Computed values

Q: What does r2SCAN give for an In atom (bonded to 4 O; to 5 O without the defect; 2.40 Å from the defect) at an O vacancy (charge 0; the missing O was bonded to 2 In and 2 Zn; nearest metals In at 1.7 Å, Zn at 2.2 Å, In at 2.4 Å, Zn at 2.6 Å and Zn at 3.3 Å) in amorphous In-Zn oxide (In:Zn = 2:1) (remark: not checked against measurements; a learned potential made the glass; with the core hole its sign may differ)?
A: The initial-state In 1s core-level shift (CLS) from the mean In binding energy in the defect-free film is 0.40 eV and the initial-state In 1s core-level shift (CLS) from the same atom's binding energy in the pristine structure is 0.54 eV.

Q: What does r2SCAN give for an In atom (bonded to 6 O; to 5 O without the defect; 3.02 Å from the defect) at an O vacancy (charge +2; the missing O was bonded to 3 In; nearest metals In at 2.2 Å, In at 2.9 Å, In at 3.0 Å, Zn at 3.1 Å and Ga at 3.6 Å) in a-InGaZnO (In:Ga:Zn = 2:1:2) (remark: not checked against measurements; a learned potential made the glass; without the cell's charged background, about 0.2 eV higher per unit of positive charge; with the core hole its sign may differ)?
A: The initial-state In 1s core-level shift (CLS) from the mean In binding energy in the defect-free film is 0.45 eV and the initial-state In 1s core-level shift (CLS) from the same atom's binding energy in the pristine structure is 0.52 eV.

Q: What does r2SCAN give for an In atom (bonded to 5 O; 3.21 Å from the defect) at an O vacancy (charge 0; the missing O was bonded to 1 In, 1 Ga and 1 Zn; nearest metals Ga at 1.5 Å, In at 1.7 Å, Zn at 2.3 Å, In at 3.2 Å and Zn at 3.4 Å) in a-InGaZnO (In:Ga:Zn = 4:2:3) (remark: not checked against measurements; a learned potential made the glass; with the core hole its sign may differ)?
A: The initial-state In 1s core-level shift (CLS) from the mean In binding energy in the defect-free film is 0.14 eV and the initial-state In 1s core-level shift (CLS) from the same atom's binding energy in the pristine structure is -0.11 eV.

Task: estimate the r2SCAN result for an In atom (bonded to 5 O; to 6 O without the defect; 2.58 Å from the defect) at an O vacancy holding two H (charge +2; as one H on metal and a hydroxyl; the missing O was bonded to 2 In, 1 Ga and 1 Zn; nearest metals Ga at 1.7 Å, Zn at 2.0 Å, In at 2.6 Å, In at 2.9 Å and Ga at 3.1 Å) in a-InGaZnO4 at a low density of 5.53 g/cm³ (remark: not checked against measurements; a learned potential made the glass; without the cell's charged background, about 0.2 eV higher per unit of positive charge; with the core hole its sign may differ).
Answer: initial-state In 1s core-level shift (CLS) from the mean In binding energy in the defect-free film 0.44 eV and initial-state In 1s core-level shift (CLS) from the same atom's binding energy in the pristine structure 0.26 eV

Task: estimate the r2SCAN result for an In atom (bonded to 4 O and 1 H; to 5 O without the defect; 1.95 Å from the defect) at an O vacancy holding one H (charge +1; as H on metal; the missing O was bonded to 2 In and 2 Zn; nearest metals Zn at 1.9 Å, In at 2.1 Å, In at 2.3 Å, Zn at 2.9 Å and Zn at 3.5 Å) in In-Zn-O in the amorphous phase (In:Zn at. ratio 1:2) (remark: not checked against measurements; a learned potential made the glass; without the cell's charged background, about 0.2 eV higher per unit of positive charge; with the core hole its sign may differ).
Answer: initial-state In 1s core-level shift (CLS) from the mean In binding energy in the defect-free film 0.25 eV and initial-state In 1s core-level shift (CLS) from the same atom's binding energy in the pristine structure 0.55 eV

Q: What does r2SCAN give for an In atom (bonded to 5 O; 2.51 Å from the defect) at interstitial H (charge +1; as a hydroxyl; nearest metals In at 2.5 Å, In at 2.6 Å, In at 2.9 Å, In at 3.2 Å and Zn at 3.2 Å) in In-Zn-O in the amorphous phase (In:Zn at. ratio 1:1) (remark: not checked against measurements; a learned potential made the glass; includes a lasting rearrangement of the glass; without the cell's charged background, about 0.2 eV higher per unit of positive charge; with the core hole its sign may differ)?
A: The initial-state In 1s core-level shift (CLS) from the mean In binding energy in the defect-free film is 0.42 eV and the initial-state In 1s core-level shift (CLS) from the same atom's binding energy in the pristine structure is 0.13 eV.

Task: estimate the r2SCAN result for an In atom (bonded to 5 O; to 4 O without the defect; 3.01 Å from the defect) at interstitial H (charge +1; as a hydroxyl; nearest metals Ga at 2.4 Å, In at 2.6 Å, In at 2.7 Å, In at 3.0 Å and Ga at 3.3 Å) in amorphous In-Ga-Zn oxide (In:Ga:Zn = 2:2:1) (remark: not checked against measurements; a learned potential made the glass; includes a lasting rearrangement of the glass; without the cell's charged background, about 0.2 eV higher per unit of positive charge; with the core hole its sign may differ).
Answer: initial-state In 1s core-level shift (CLS) from the mean In binding energy in the defect-free film 0.16 eV and initial-state In 1s core-level shift (CLS) from the same atom's binding energy in the pristine structure 0.25 eV

Task: estimate the r2SCAN result for an In atom (bonded to 5 O; 3.94 Å from the defect) at interstitial H (charge -1; as a hydroxyl; nearest metals In at 2.6 Å, In at 2.7 Å, In at 2.7 Å, In at 3.2 Å and In at 3.2 Å) in amorphous In2O3 (remark: not checked against measurements; a learned potential made the glass; it may ionize in a larger cell; metals trap two of the electrons, and in HSE06 such forms are almost never as stable as charge +1; includes a lasting rearrangement of the glass; without the cell's charged background, about 0.2 eV higher per unit of positive charge; with the core hole its sign may differ).
Answer: initial-state In 1s core-level shift (CLS) from the mean In binding energy in the defect-free film 0.03 eV and initial-state In 1s core-level shift (CLS) from the same atom's binding energy in the pristine structure -0.38 eV

Task: estimate the r2SCAN result for an In atom (bonded to 6 O; to 5 O without the defect; 2.94 Å from the defect) at an O vacancy holding two H (charge +2; as one H on metal and a hydroxyl; the missing O was bonded to 3 In; nearest metals In at 2.0 Å, In at 2.3 Å, In at 2.6 Å, In at 2.9 Å and In at 3.3 Å) in a-InGaZnO (In:Ga:Zn = 5:1:6) (remark: not checked against measurements; a learned potential made the glass; without the cell's charged background, about 0.2 eV higher per unit of positive charge; with the core hole its sign may differ).
Answer: initial-state In 1s core-level shift (CLS) from the mean In binding energy in the defect-free film 0.32 eV and initial-state In 1s core-level shift (CLS) from the same atom's binding energy in the pristine structure 0.12 eV

Task: estimate the r2SCAN result for an In atom (bonded to 6 O; 3.86 Å from the defect) at interstitial H (charge -1; as H on metal; nearest metals In at 1.8 Å, In at 2.1 Å, In at 2.8 Å, In at 2.8 Å and In at 2.8 Å) in a-InGaZnO (In:Ga:Zn = 10:1:1) (remark: not checked against measurements; a learned potential made the glass; usually not the lowest form at this charge; without the cell's charged background, about 0.2 eV higher per unit of positive charge; with the core hole its sign may differ).
Answer: initial-state In 1s core-level shift (CLS) from the mean In binding energy in the defect-free film 0.05 eV and initial-state In 1s core-level shift (CLS) from the same atom's binding energy in the pristine structure -0.07 eV

Task: estimate the r2SCAN result for an In atom (bonded to 5 O and 1 H; to 6 O without the defect; 1.83 Å from the defect) at interstitial H (charge -1; as H on metal; nearest metals Zn at 1.6 Å, In at 1.8 Å, In at 3.2 Å, In at 3.4 Å and Ga at 3.5 Å) in amorphous In-Ga-Zn oxide (In:Ga:Zn = 2:1:1) (remark: not checked against measurements; a learned potential made the glass; usually not the lowest form at this charge; includes a lasting rearrangement of the glass; without the cell's charged background, about 0.2 eV higher per unit of positive charge; with the core hole its sign may differ).
Answer: initial-state In 1s core-level shift (CLS) from the mean In binding energy in the defect-free film 0.10 eV and initial-state In 1s core-level shift (CLS) from the same atom's binding energy in the pristine structure 0.16 eV

Task: estimate the r2SCAN result for an In atom (bonded to 5 O; 2.90 Å from the defect) at interstitial H (charge +1; as a hydroxyl; nearest metals Zn at 2.2 Å, Ga at 2.4 Å, In at 2.5 Å, In at 2.8 Å and In at 2.9 Å) in a-InGaZnO (In:Ga:Zn = 5:1:3) (remark: not checked against measurements; a learned potential made the glass; without the cell's charged background, about 0.2 eV higher per unit of positive charge; with the core hole its sign may differ).
Answer: initial-state In 1s core-level shift (CLS) from the mean In binding energy in the defect-free film 0.11 eV and initial-state In 1s core-level shift (CLS) from the same atom's binding energy in the pristine structure 0.00 eV

Q: What does r2SCAN give for an In atom (bonded to 6 O; 2.88 Å from the defect) at interstitial H (charge -1; as a hydroxyl; nearest metals In at 2.6 Å, In at 2.7 Å, In at 2.8 Å, In at 2.9 Å and In at 2.9 Å) in In-Zn-O in the amorphous phase (In:Zn at. ratio 5:1) (remark: not checked against measurements; a learned potential made the glass; it may ionize in a larger cell; metals trap two of the electrons, and in HSE06 such forms are almost never as stable as charge +1; includes a lasting rearrangement of the glass; without the cell's charged background, about 0.2 eV higher per unit of positive charge; with the core hole its sign may differ)?
A: The initial-state In 1s core-level shift (CLS) from the mean In binding energy in the defect-free film is 0.08 eV and the initial-state In 1s core-level shift (CLS) from the same atom's binding energy in the pristine structure is 0.21 eV.

Task: estimate the r2SCAN result for an In atom (bonded to 5 O; 3.81 Å from the defect) at interstitial H (charge -1; as H on metal; nearest metals Zn at 1.7 Å, In at 2.1 Å, Ga at 2.2 Å, In at 3.2 Å and In at 3.7 Å) in amorphous In-Ga-Zn oxide (In:Ga:Zn = 4:1:1) (remark: not checked against measurements; a learned potential made the glass; usually not the lowest form at this charge; includes a lasting rearrangement of the glass; without the cell's charged background, about 0.2 eV higher per unit of positive charge; with the core hole its sign may differ).
Answer: initial-state In 1s core-level shift (CLS) from the mean In binding energy in the defect-free film 0.15 eV and initial-state In 1s core-level shift (CLS) from the same atom's binding energy in the pristine structure 0.26 eV

Q: What does r2SCAN give for an In atom (bonded to 5 O and 1 H; to 6 O without the defect; 1.92 Å from the defect) at an O vacancy holding one H (charge -1; as H on metal; the missing O was bonded to 1 In, 2 Ga and 1 Zn; nearest metals Ga at 1.7 Å, Ga at 1.7 Å, Zn at 1.9 Å, In at 2.6 Å and Ga at 3.2 Å) in a-InGaZnO (In:Ga:Zn = 1:3:6) (remark: not checked against measurements; a learned potential made the glass; metals trap two of the electrons, and in HSE06 such forms are almost never as stable as charge +1; without the cell's charged background, about 0.2 eV higher per unit of positive charge; with the core hole its sign may differ)?
A: The initial-state In 1s core-level shift (CLS) from the mean In binding energy in the defect-free film is -0.04 eV and the initial-state In 1s core-level shift (CLS) from the same atom's binding energy in the pristine structure is -0.26 eV.

Task: estimate the r2SCAN result for an In atom (bonded to 6 O; 3.66 Å from the defect) at an O vacancy holding two H (charge 0; as two H on metals; the missing O was bonded to 3 In and 1 Ga; nearest metals Ga at 1.8 Å, In at 2.3 Å, In at 2.7 Å, In at 2.7 Å and In at 3.4 Å) in a-InGaZnO (In:Ga:Zn = 3:1:1) (remark: not checked against measurements; a learned potential made the glass; with the core hole its sign may differ).
Answer: initial-state In 1s core-level shift (CLS) from the mean In binding energy in the defect-free film -0.26 eV and initial-state In 1s core-level shift (CLS) from the same atom's binding energy in the pristine structure -0.23 eV